{"formula": "AlN(0001), with NH2 on three in four of the top Al atoms and NH3 on the rest, carrying the product of N-H* + Mo(NtBu)2(NMe2)2 → N-Mo(NtBu)2(NMe2)* + HNMe2", "case": "reaction Mo(NtBu)2(NMe2)* + H2 → MoH(NtBu)2* + HNMe2, cell footprint 1.00 nm², gas pressure set to 10 Pa", "xc": "transition-state theory on HSE06-D3(BJ)//r2SCAN+rVV10", "remark": "not checked against measurements; the polar slab has an unscreened field; the precursor's own reaction is doubtful; the reference surface relaxed to a lower form", "base-10 logarithm of the reverse rate coefficient in s⁻¹ at 250 °C": -1.5, "activation energy from the local Arrhenius slope for gaseous product desorption at 250 °C [eV]": 0.33, "lg(k_des/s⁻¹) for gaseous product desorption, T = 250 °C": 12.8, "base-10 logarithm of the reactive sticking coefficient, 250 °C": -19.0}
{"formula": "the gas-phase reaction Pt(MeCp)Me3 + HF → PtMe3F + MeCpH", "xc": "PBE0-D3(BJ)", "remark": "not checked against measurements", "ΔH(298 K) of reaction [kJ/mol]": 128.8, "reaction entropy at 298 K and 1 bar [J/(mol K)]": 53}
{"formula": "gaseous Mn(MeCp)", "case": "name: (methylcyclopentadienyl)manganese", "xc": "ωB97M-V//ωB97X-D3(BJ)", "weight of Mn-centered 4s orbitals in the vertical-ionization hole orbital [%]": 87, "vacated-MO fraction outside the free atoms' occupied AO shells (vertical ionization) [%]": 8, "RMS radius of the vertically ionized orbital [Å]": 1.8}
{"formula": "the gas-phase dissociation Ru(CO)⁺ → Ru⁺ + CO", "xc": "ωB97M-V//ωB97X-D3(BJ)", "remark": "not checked against measurements; an atom's spin-orbit lowering may be too small", "D(0 K) [eV]": 1.39}
{"formula": "BH2OCH(CH2N(CH3)2)(CH3) adsorbate on the Ni(111) slab", "xc": "RPBE//rev-vdW-DF2", "remark": "the same calculation in rev-vdW-DF2 missed its lab check", "adsorbate binding energy (negative = attractive) [eV]": 0.00, "formation energy w.r.t. BH3(g), H2O(g), CH4(g), NH3(g) and H2(g) [eV]": 4.10}
{"formula": "gas-phase dissociative ionization e⁻ + InEt2 → InEt + C2H5⁺ + 2 e⁻", "xc": "ωB97M-V//ωB97X-D3(BJ)", "remark": "not checked against measurements", "0 K thermochemical limit for the reaction [eV]": 8.92}
{"formula": "the gas-phase ion-pair formation e⁻ + Cu(NMe2) → Cu⁺ + NMe2⁻ + e⁻", "xc": "B2GP-PLYP-D3(BJ)//ωB97X-D3(BJ)", "remark": "not checked against measurements", "0 K thermochemical limit for the reaction [eV]": 9.29}
{"formula": "θ-Al2O3", "sg": "C2/m", "case": "N on O's site next to a vacancy of Al, in its lowest form at each charge", "xc": "DFT (r2SCAN)", "remark": "the supercell may bias an open shell's anisotropy; not checked against measurements", "biaxial strain coefficient of the formation energy, (001) plane, tensile strain positive, charge state q = 0 [meV/%]": 105, "strain derivative of the defect formation energy under uniaxial tension along [100], charge state 0 [meV/%]": 50}